First-principles data

InP in F-43m, ordered alloy with Ge on 1 of 8 In sites, neutral In7GeP8 cell of symmetry F-43m, in shear on (111) along [11-2], other stresses relaxed by r2SCAN → ε_⊥ (normal to the slip plane) at shear strain γ = 42% -2.5 %
lithium tantalate (LiTaO3) in R3c, #161, isostructural with LiNbO3, stretched biaxially to equal strains in the (11-20) plane, thickness free to change by r2SCAN (remark: past the first instability in r2SCAN) → perpendicular strain ε_⊥ at an in-plane biaxial strain of 8% -3.8 %, perpendicular strain ε_⊥ at an in-plane biaxial strain of 10% -4.4 %, perpendicular strain ε_⊥ at an in-plane biaxial strain of 12% -5.6 %, perpendicular strain ε_⊥ at an in-plane biaxial strain of 14% -7.0 %, perpendicular strain ε_⊥ at an in-plane biaxial strain of 15.2% -7.6 %, perpendicular strain ε_⊥ at an in-plane biaxial strain of 16% -8.2 %
tungsten (W) in Pm-3n, #223, A15 phase, pure shear stress on the (001) plane in the [110] direction by r2SCAN → ε_⊥ (normal to the slip plane) at shear strain γ = 21% 0.8 %, ε_⊥ (normal to the slip plane) at shear strain γ = 24.5% 1.0 %
cobalt (Co) in P63/mmc, #194, biaxial tension, ε_xx = ε_yy, σ_zz = 0, z ⊥ (10-10) by PBEsol (remark: past the first instability in PBEsol) → perpendicular strain ε_⊥ at an in-plane biaxial strain of 8% -5.7 %, perpendicular strain ε_⊥ at an in-plane biaxial strain of 10% -7.3 %, perpendicular strain ε_⊥ at an in-plane biaxial strain of 11.4% -8.6 %, perpendicular strain ε_⊥ at an in-plane biaxial strain of 12% -9.1 %, perpendicular strain ε_⊥ at an in-plane biaxial strain of 13% -10.2 %, perpendicular strain ε_⊥ at an in-plane biaxial strain of 14% -10.8 %
W5Si3 in I4/mcm, W5Si3-type structure, in shear on (010) along [001], other stresses relaxed by r2SCAN → ε_⊥ (normal to the slip plane) at shear strain γ = 1.4% 0.0 %, ε_⊥ (normal to the slip plane) at shear strain γ = 3.5% 0.0 %, ε_⊥ (normal to the slip plane) at shear strain γ = 7% 0.2 %, ε_⊥ (normal to the slip plane) at shear strain γ = 10.5% 0.5 %, ε_⊥ (normal to the slip plane) at shear strain γ = 14% 0.8 %, ε_⊥ (normal to the slip plane) at shear strain γ = 17.5% 1.1 %
CdTe in F-43m, in shear on (110) along [1-10], other stresses relaxed by r2SCAN → ε_⊥ (normal to the slip plane) at shear strain γ = 21% -2.9 %, ε_⊥ (normal to the slip plane) at shear strain γ = 24.5% -3.9 %, ε_⊥ (normal to the slip plane) at shear strain γ = 28% -5.0 %, ε_⊥ (normal to the slip plane) at shear strain γ = 31.5% -6.2 %, ε_⊥ (normal to the slip plane) at shear strain γ = 35% -7.5 %, ε_⊥ (normal to the slip plane) at shear strain γ = 38.5% -8.6 %